First-principles data

| Crystal | System | Functional | Remark | E<sub>B</sub>(Ru 3d5/2) (E<sub>F</sub> = 0, calibrated to one experimental line) [eV] | Ru 3d5/2 core-level shift with respect to the substrate line [eV] | Initial-state term of ΔE<sub>B</sub>(Ru 3d5/2) relative to the substrate line [eV] | Ru 3d5/2 XPS shift due to final-state effects, measured from the substrate's own peak [eV] |
|---|---|---|---|---|---|---|---|
| clean (0001) surface of ruthenium | surface Ru atom (bonded to 9 Ru, and to Cl of the adsorbate; level with the adsorbate-free surface's top heavy atom; one of 5 alike) beside the adsorbed product of the step SiCl4 → SiCl3* + Cl*, adsorbate coverage of 0.99 per nm² | r²SCAN ΔSCF on r²SCAN+rVV10 geometries | its lab check passed, but had no case like this; the product may have lower forms | 279.73 | -0.27 | -0.21 | -0.06 |